amorphous 1:4:1 indium-gallium-zinc oxide, O atom (bonded to 1 In, 2 Ga and 1 Zn at 1.88 to 2.20 Å), defect-free, melt-quenched sample 3 by r2SCAN with semicore states (remark: such values missed their lab check; a learned potential made the glass) -> quadrupole coupling C_Q of ¹⁷O 2.51 MHz
Si(100)-(2×1):H,OH with one of each on every dimer and all OH along the same edge of the row, N atom (in C12H31MoN4; bonded to C and Mo; one of 2 alike) of reacted Mo(NtBu)2(NMe2)2 (turned into C12H31MoN4 (with H from the slab, on O)), adsorption density 0.42 nm⁻² by HSE06 ΔSCF on r2SCAN+rVV10 geometries (remark: not checked against measurements; the surface is metastable, as it has a lower form; other products may be lower; less sure, as electrons probably drifted into a level that the hole pulls down) -> core-level N 1s binding-energy shift (relative to N bonded to C and Mo in gaseous Mo(NtBu)2(NMe2)2) -0.39 eV
α-cristobalite SiO2(101) with 4.9 single silanols per nm², band of the O-H stretch of weakly hydrogen-bonded OH bonded to Si (the lower in wavenumber of 2 such; one mode per cell) at the reacting site before the step O-H* + BCl3 → O-BCl2* + HCl, 1.6 nm² cell by r2SCAN+rVV10 -> mean length of the stretching bonds 0.968 Å, Cartesian force constant between the bond's two atoms (along the bond) 47.1 eV/Å², hydrogen-bond length from H to O 2.30 Å
reaction chd* → cyclo[CH2CHCHCHCHCH]* + H* on Ru(0001) precovered with 1.3 cod per nm², 1.59 nm² cell, chd: 1,3-cyclohexadiene, cod: 1,5-cyclooctadiene by harmonic transition-state theory on optB88-vdW//rev-vdW-DF2 (remark: the same calculation in rev-vdW-DF2 missed its lab check on clean surfaces' barriers; an adsorbed state may be short-lived; may be too fast, as any rise to the separated fragments isn't counted) -> log10 of the forward rate constant in s⁻¹ (200 °C) 13.0, log10 of the forward rate constant in s⁻¹ (300 °C) 13.1, log10 of the forward rate constant in s⁻¹ (400 °C) 13.1
inward diffusion of B at the Rh(100) surface, 1.7 B atoms/nm², from its most stable site up to 2.15 Å deep to that 2.15 to 4.3 Å deep by r2SCAN+rVV10 + harmonic transition-state theory on rescaled rev-vdW-DF2 geometries and vibrations (remark: not checked against measurements) -> log10 of the rate constant in s⁻¹ (200 °C) -6.9, log10 of the rate constant in s⁻¹ (300 °C) -3.4, log10 of the rate constant in s⁻¹ (400 °C) -0.9
HfZrO4 (Pc), Ga on Hf's site next to N on O's site, polar orthorhombic phase, Hf and Zr in alternate (001) planes, charge +2, on the O site with 2 Hf at 2.12 to 2.24 Å and 2 Zr at 2.15 to 2.26 Å, atom: O with 1 N at 1.47 Å, 1 Hf at 2.25 Å and 2 Zr at 2.26 to 2.30 Å, 1.5 Å from the defect by r2SCAN ΔSCF (remark: such values missed their lab check) -> core-level O 1s binding-energy shift (relative to the same site in the perfect crystal) 2.24 eV, core-level O 1s binding-energy shift (relative to the mean over O's sites in the perfect crystal) 2.46 eV, initial-state part of the O 1s shift (relative to the same site in the perfect crystal) 2.21 eV, final-state (screening) part of the O 1s shift (relative to the same site in the perfect crystal) 0.03 eV
CH3OH adsorbed on Al-terminated NiAl(100) by detailed balance with unit sticking on RPBE//rev-vdW-DF2 (remark: the same calculation in rev-vdW-DF2 missed its lab check on binding energies) -> log10 of the desorption rate constant in s⁻¹ (200 °C) 11.3, log10 of the desorption rate constant in s⁻¹ (300 °C) 12.1, log10 of the desorption rate constant in s⁻¹ (400 °C) 12.6
m-HfO₂(010) with TiN(001) top and bottom electrodes and 7.5 additional O atoms per nm², N atom (bonded to 4 Ti at 1.97 to 2.21 Å; 2.4 Å from the defect's centre; 0.5 Å into the electrode from the electrode's outer plane) at interstitial F (0.6 Å outside the electrode's outer plane) in a stack by PBEsol ΔSCF on r2SCAN geometries (remark: atoms' shifts narrowly missed their lab check; one small model of the interface; includes a wider rearrangement of the stack; atoms move off their sites) -> core-level N 1s binding energy (from the Fermi level, calibrated to one measured line) 395.83 eV, core-level N 1s binding-energy shift (relative to the mean line inside the electrode without the defect) -1.47 eV, initial-state part of the N 1s shift (relative to the mean line inside the electrode without the defect) -1.36 eV, final-state (screening) part of the N 1s shift (relative to the mean line inside the electrode without the defect) -0.11 eV
Al₇GaN₈ (Cm, no. 8), substitutional Re impurity at the Al site (Re_Al), ordered alloy, Wyckoff position 4b, coordinated by 4 N at an average distance of 1.89 Å by hybrid DFT (HSE06) -> zero phonon line (electron capture at charge +2) 2.96 eV, relaxation energy (electron capture at charge +2) 0.70 eV, mean phonon energy (electron capture at charge +2) 85 meV, lower bound on the Huang Rhys factor (electron capture at charge +2) 8.2, classical barrier to nonradiative capture (electron capture at charge +2) 1.83 eV, emission peak if radiative (electron capture at charge +2) 2.26 eV
a (110) superlattice of rock-salt MgO and ZnO, 2 and 2 cation planes in turn, stress-free, space group Pmmn, pseudocubic axes a ≤ b by DFT (LDA) (remark: the same calculation in PBEsol on the r2SCAN+rVV10 structure missed its lab check) -> optical permittivity along a 3.92, optical permittivity along b 3.92, optical permittivity along c 4.10
lone Re ad-atom on Ti(0001) by r2SCAN+rVV10 (remark: this method missed its lab check on metal adatoms) -> adsorption energy from the free atom (negative if bound) -6.207 eV
clean amorphous HfO₂ after replacing O with 2 Br at 2.5 nm⁻², recoil ejection of Hf from the surface, Hf pushed directly away from the surface along its normal, 3 Hf-O and 4 Hf-Br bonds holding it, 1.62 Å beneath the uppermost atom, 1.19 nm² cell at 0 K by DFT (r2SCAN) (remark: a learned potential made the glass) -> mean length of its Hf-O bonds to the surface (before the kick) 1.99 Å, mean length of its Hf-Br bonds to the surface (before the kick) 2.89 Å, Bader charge of the kicked Hf (before the kick) 2.45 e, mean Bader charge of the Br bonded to it (before the kick) -0.63 e, mean Bader charge of the O bonded to it (before the kick) -1.30 e
Zr–O cleavage reaction Zr(OSiH₃)₂(OH)–OSiH₃ + HF + H₃O⁺ in water (zirconium silicate cluster model), 3 further explicit waters, etchant at 1 mol/L, its parts already together, a second alternative to the lowest path found, a path on which the metal first binds the new group by LC-ωPBE-D3(BJ)/SMD//B3LYP-D4 (remark: this method missed its lab check; the vibrations don't confirm a saddle; the metal has fewer neighbors than in many solids, so may react far more easily than its film; the metal may hold too few waters; ωB97M-V's barriers on metals are below measured ones; forms with a further bridge, which can be much lower, were left out) -> Gibbs energy barrier at 25 °C (largest rise from the reactants or any minimum reached first) 46.7 kJ/mol
pristine copper (100) substrate, surface Cu atom (bonded to 8 Cu, and to O of the adsorbate; 0.1 Å above the adsorbate-free surface's top heavy atom) beside intact adsorbed HCOOH, adsorption density 0.99 nm⁻² by PBEsol ΔSCF on r2SCAN+rVV10 geometries -> core-level Cu 2p3/2 binding energy (from the Fermi level, calibrated to one measured line) 932.39 eV, core-level Cu 2p3/2 binding-energy shift (relative to the substrate's own line) -0.42 eV
amorphous 3:1:1 indium-gallium-zinc oxide, O atom (bonded to 2 Ga; to 2 In and 1 Ga without the defect; 3.73 Å from the defect) at interstitial H (charge -1; as a hydroxyl; nearest metals Zn at 2.4 Å, Zn at 2.7 Å, In at 2.7 Å, In at 2.9 Å and In at 2.9 Å) by HSE06 on r2SCAN geometries (remark: such values missed their lab check; a learned potential made the glass; metals trap two of the electrons, and in HSE06 such forms are almost never as stable as charge +1; includes a lasting rearrangement of the glass) -> quadrupole coupling C_Q of ¹⁷O -4.71 MHz
amorphous In-Ga-Zn oxide (In:Ga:Zn = 2:1:2), O atom (neighbours Ga at 1.95 Å (which has 5 O), Zn at 1.96 Å (4 O), Zn at 2.00 Å (4 O), In at 2.10 Å (4 O)), defect-free, quenched sample 7, 1 eV broadening, energy scale calibrated to ZnO's measured peak by r2SCAN with a full core hole (remark: not checked against measurements; a learned potential made the glass) -> peak cross-section of the O K-edge absorption (1st of 2 peaks) 1.04 Mb, peak cross-section of the O K-edge absorption (2nd of 2 peaks) 1.32 Mb